Computed values

crystal, space group, system, theory, result
BaCaAg, P21/c, -, r²SCAN, contrast of the reflectance between polarisations at 633 nm 10 points; mean ε2 of the transitions between bands from 800 to 2500 nm 33.3; mean absorption of a small sphere in water from 700 to 1350 nm 6.5 μm² per μm³; mean absorption of a small sphere in water from 400 to 700 nm 54.2 μm² per μm³
KBa2Nb3O9, "P-3m1, No. 164", -, r²SCAN, contrast of the reflectance between polarisations at 633 nm 0 points; redness a* less yellowness b* 60.7
Y4SbSe3, "I4/mmm, No. 139", -, r²SCAN, contrast of the reflectance between polarisations at 633 nm 6 points; mean ε2 of the transitions between bands from 800 to 2500 nm 2.8; mean absorption of a small sphere in water from 700 to 1350 nm 24.4 μm² per μm³; mean absorption of a small sphere in water from 400 to 700 nm 19.8 μm² per μm³
rock-salt TiN, Fm-3m, -, r²SCAN, contrast of the reflectance between polarisations at 633 nm 0 points; mean ε2 of the transitions between bands from 800 to 2500 nm 8.3; mean absorption of a small sphere in water from 700 to 1350 nm 1.41 μm² per μm³; mean absorption of a small sphere in water from 400 to 700 nm 44.8 μm² per μm³
rutile ruthenium(IV) oxide, -, -, r²SCAN, contrast of the reflectance between polarisations at 633 nm 3 points
cubic perovskite BaNbO3, -, -, r²SCAN, contrast of the reflectance between polarisations at 633 nm 0 points; mean ε2 of the transitions between bands from 800 to 2500 nm 0.2; mean absorption of a small sphere in water from 700 to 1350 nm 52.4 μm² per μm³; mean absorption of a small sphere in water from 400 to 700 nm 7.8 μm² per μm³
TiAl3C3, "P63/mmc, No. 194", "wavelength: 633, thickness: 10", r²SCAN, contrast of the reflectance between polarisations at 633 nm 0 points
NaAg2Te2, "P-3m1, No. 164", -, r²SCAN, contrast of the reflectance between polarisations at 633 nm 7 points
NbWSe4, P-6m2, -, r²SCAN, contrast of the reflectance between polarisations at 633 nm 7 points
Cu2MnS3, "Fdd2, No. 43", -, r²SCAN, contrast of the reflectance between polarisations at 633 nm 3 points; mean ε2 of the transitions between bands from 800 to 2500 nm 4.2; mean absorption of a small sphere in water from 700 to 1350 nm 30.8 μm² per μm³; mean absorption of a small sphere in water from 400 to 700 nm 12.8 μm² per μm³
Sc3S4, "C2/m, No. 12", -, r2SCAN+rVV10, contrast of the reflectance between polarisations at 633 nm 5 points; mean ε2 of the transitions between bands from 800 to 2500 nm 5.2; mean absorption of a small sphere in water from 700 to 1350 nm 19.5 μm² per μm³; mean absorption of a small sphere in water from 400 to 700 nm 4.6 μm² per μm³
Ruddlesden–Popper Sr4V3O10, -, -, r²SCAN, contrast of the reflectance between polarisations at 633 nm 3 points; mean ε2 of the transitions between bands from 800 to 2500 nm 3.9; mean absorption of a small sphere in water from 700 to 1350 nm 18.8 μm² per μm³; mean absorption of a small sphere in water from 400 to 700 nm 2.6 μm² per μm³